At the DFT-r2SCAN level, rhombohedral NaCuAl2O4 (R-3m) (1 + 1 superlattice) shows a median optical transition energy E_med of 11.03 eV.
According to DFT-r2SCAN, cubic PdCu4Sb (F-43m) (at 12 GPa) has an average DOS within approximately ±0.2 eV of the Fermi level of 0.362 states/eV per atom.
At the MACE-MPA-0+D3(BJ) (machine-learned potential) level, monoclinic BiSbTe2Br2 (Pm) (remark: without LO-TO splitting) shows an ω_max(Γ) of 174 cm^-1.
At the DFT-PBEsol level, Cu5Sn (C2/m) shows an average DOS within approximately ±0.4 eV of the Fermi level of 0.289 states/eV per atom.